DFT results

PbCu2Ge3As6 [P1] / HSE06 / alloy formation enthalpy from the Cc parent compounds CuGe2As3 and CuPb2As3 10.93 meV/atom